When the inner-shell 3d5/2 electrons of Sn atoms in SnS₂ in R3̄m is calculated with HSE06, the binding energy with respect to the top of the valence band is 482.01 eV.

We ran PBEsol+SOC on Au₄Mg₂Ca in I4/mmm and found that its bulk resistivity at room temperature is 12.0 uOhm cm.